Simulation summary

We ran HSE06 hybrid DFT on ZnCuAg4 (C2/m) (remark: without LO-TO splitting) and found that its highest zone-center phonon is 177 cm⁻¹.